Computed values

According to r2SCAN energies of spin-polarised determinants, the NV⁻ centre with a double Sn cap and side-site C in 3C-SiC strained by (+2, +2, −2)% has an E_singlet − E_triplet of 0.036 eV.

According to r2SCAN energies of spin-polarised determinants, SV⁰ in 3C-SiC at (−1.4, +0.4, +1)% strain has an E_singlet − E_triplet of 0.12 eV.

At the r2SCAN with broken-symmetry determinants level, NV⁻ in diamond at (0, 0, +1.5)% strain shows an E_singlet − E_triplet of 0.29 eV.